DFT results

1. low-density amorphous structure of InGaZnO₄ at 5.53 grams per cubic centimetre, In atom (bonded to 6 O; 2.95 Å from the defect) at an O vacancy holding two H (charge +2; as one H on metal and a hydroxyl; the missing O was bonded to 3 In and 1 Ga; nearest metals Ga at 1.9 Å, In at 2.3 Å, In at 2.4 Å, In at 2.6 Å and In at 3.5 Å): r²SCAN (remark: such values missed their lab check, which had only other elements; a learned potential made the glass; includes a lasting rearrangement of the glass) C_Q(¹¹⁵In) -80 MHz, asymmetry parameter of the nuclear quadrupole interaction 0.82